DFT results

Compound; Space group; System; Theory; Remark; Result
hafnium zirconium titanium sulfide HfZrTi2S8; Pm, No. 6; point defect Ta_{Ti} (site 1 of 2), 1 in 4; PBEsol; doubtful: the moment doesn't fit the electron count, so bands are partly filled on this k-mesh; "net spin moment of the cell 0.813 μB; largest spin moment on one atom 0.239 μB"
cesium manganese antimonide CsMnSb; P4/nmm, No. 129; point defect Bi_{Sb}, 1 in 8; LDA; -; "net spin moment of the cell 0.000 μB; largest spin moment on one atom 3.627 μB"
cesium palladium fluoride Cs2PdF6; Fm-3m, No. 225; point defect Au_{Pd}, 1 in 4; PBEsol; -; "net spin moment of the cell 1 μB; largest spin moment on one atom 0.419 μB"
strontium disulfide; I4/mcm, No. 140; point defect Br_{S}, 1 in 16; PBEsol; doubtful; "net spin moment of the cell 0.263 μB; largest spin moment on one atom 0.104 μB"
aluminum gallium oxide Al3GaO6; Cm, No. 8; neutral point defect V_{Al} (site 2 of 3), 30-atom cell; r2SCAN+D3(BJ)-ATM; -; "net spin moment of the cell 3 μB; largest spin moment on one atom 0.750 μB"
manganese(II) sulfide; R-3m, No. 166; point defect Cl_{S}, 1 in 14; PBEsol+U; doubtful; "net spin moment of the cell 0.007 μB; largest spin moment on one atom 4.398 μB"
Y3TlZnP4; P-43m; neutral Y vacancy, 36-atom cell; PBEsol; doubtful: the moment doesn't fit the electron count, so bands are partly filled on this k-mesh; "net spin moment of the cell 0.789 μB; largest spin moment on one atom 0.028 μB"
Hf3ZrO8; Amm2; N substituting for O (site 2 of 6), 1 in 16; PBE; -; "net spin moment of the cell 1 μB; largest spin moment on one atom 0.700 μB"
LiInO2; R-3m; As substituting for O, 1 in 14; PBE; -; "net spin moment of the cell 1 μB; largest spin moment on one atom 0.428 μB"
InGa3Se3S; P3m1, No. 156; point defect P_{Se} (site 3 of 3), 1 in 12; PBE+D3(BJ); doubtful: the moment doesn't fit the electron count, so bands are partly filled on this k-mesh; "net spin moment of the cell 0.556 μB; largest spin moment on one atom 0.053 μB"
hafnium zirconium titanium oxide HfZrTi2O8; P2, No. 3; neutral point defect Cu_{i}, 36-atom cell; PBE; doubtful; "net spin moment of the cell 0.474 μB; largest spin moment on one atom 0.085 μB"
gallium aluminum oxide GaAlO3; R3c, No. 161; point defect Ge_{Al}, 25% Ge; LDA; doubtful: the moment doesn't fit the electron count, so bands are partly filled on this k-mesh; "net spin moment of the cell 0.612 μB; largest spin moment on one atom 0.354 μB"
TiSiC2; P3m1; neutral C vacancy (site 2 of 6), 36-atom cell; r2SCAN; -; "net spin moment of the cell 1.999 μB; largest spin moment on one atom 0.286 μB"
MgZn2O3; Cm; Cu substituting for Zn (site 2 of 4), 1 in 12; optB88-vdW; -; "net spin moment of the cell 1 μB; largest spin moment on one atom 0.572 μB"
willemite-II silicon nitride; -; neutral point defect N_{i}, 28-atom cell; PBEsol; -; "net spin moment of the cell 1 μB; largest spin moment on one atom 0.322 μB"
rhombohedral BaTiO3; R3m; neutral Ba vacancy, 35-atom cell; PBEsol; doubtful; net spin moment of the cell 1.998 μB
indium gallium aluminum nitride InGaAl2N4; P-42m, No. 111; neutral point defect V_{In}, 32-atom cell; PBEsol; -; "net spin moment of the cell 3.001 μB; largest spin moment on one atom 0.432 μB"
lanthanum yttrium aluminum oxide LaYAl2O6; R32, No. 155; point defect Sn_{Al}, 1 in 8; PBE; -; "net spin moment of the cell 1 μB; largest spin moment on one atom 0.135 μB"
rocksalt calcium telluride; Fm-3m, No. 225; neutral point defect Ca_{i}, 32-atom cell; PBE; -; "net spin moment of the cell 0.001 μB; largest spin moment on one atom 0.000 μB"
InSbNi2O6; R3; Zn substituting for Ni (site 1 of 2), 12.5% Zn; PBE; not the ground state; "net spin moment of the cell 14 μB; largest spin moment on one atom 1.579 μB"
cadmium pyrovanadate; C2/m, No. 12; point defect P_{O} (site 1 of 3), 1 in 21; PBE; -; "net spin moment of the cell 1 μB; largest spin moment on one atom 0.334 μB"
CdZnO2; P3m1; neutral Zn vacancy (site 1 of 2), 32-atom cell; PBEsol; doubtful: the moment doesn't fit the electron count, so bands are partly filled on this k-mesh; "net spin moment of the cell 1.502 μB; largest spin moment on one atom 0.301 μB"
rocksalt aluminum nitride; -; point defect C_{N}, 1 in 16; PBEsol; doubtful; "net spin moment of the cell 0.344 μB; largest spin moment on one atom 0.084 μB"
intermetallic FePtNi6; Fm-3m, No. 225; point defect Au_{Pt}, 1 in 4; LDA (VWN); doubtful; net spin moment of the cell 26.15 μB
sodium lithium oxide NaLi7O4; P-43m, No. 215; point defect Cd_{Na}, 1 in 4; PBE+D3; -; "net spin moment of the cell 1 μB; largest spin moment on one atom 0.504 μB"
cubic gallium phosphide; -; neutral point defect Ga_{i}, 32-atom cell; LDA; doubtful; "net spin moment of the cell 0.000 μB; largest spin moment on one atom 0.000 μB"
W2SSe3; P3m1, No. 156; point defect Br_{Se} (site 1 of 3), 1 in 12; PBE+D3(BJ); doubtful; "net spin moment of the cell 0.001 μB; largest spin moment on one atom 0.000 μB"
In2SeS; -; point defect Sb_{Se} in a sheet, 1 in 8; WC; -; "net spin moment of the cell 0.998 μB; largest spin moment on one atom 0.391 μB"
GeSi3; P3m1, No. 156; neutral point defect V_{Ge} (site 4 of 4), 48-atom cell; PBE; doubtful: the moment doesn't fit the electron count, so bands are partly filled on this k-mesh; "net spin moment of the cell 0.750 μB; largest spin moment on one atom 0.121 μB"
sodium palladium carbide Na2PdC2; P-3m1, No. 164; point defect B_{C}, 1 in 12; PBEsol; doubtful; "net spin moment of the cell 0.999 μB; largest spin moment on one atom 0.244 μB"
TiO2; P3121; F substituting for O, 1 in 18; PBE; -; "net spin moment of the cell 0.926 μB; largest spin moment on one atom 0.161 μB"
HfZrSi2O8; I-4m2, No. 119; point defect Bi_{Si} (site 1 of 2), 1 in 6; PBEsol; -; "net spin moment of the cell 1 μB; largest spin moment on one atom 0.252 μB"